Simulation summary

HSE06 hybrid DFT run on β-Ga2O3, titanium-on-gallium substitution (TiGa), lowest formation energy configuration for each q (remark: not checked against measurements) finished: change in charged-state formation energy at EF = VBM, q = +1, hydrostatic ΔV/V = -1.5% = 18 meV, change in charged-state formation energy at EF = VBM, q = +1, hydrostatic ΔV/V = +1.5% = -17 meV, ΔE_form (-2% biaxial strain, (001) plane, q = +1, EF at VBM) = 13 meV, ΔE_form (+2% biaxial strain, (001) plane, q = +1, EF at VBM) = 84 meV, ΔEf (q = +1, EF = E_VBM) at -1% strain under uniaxial stress along [100] = -4 meV, ΔEf (q = +1, EF = E_VBM) at +1% strain under uniaxial stress along [100] = 7 meV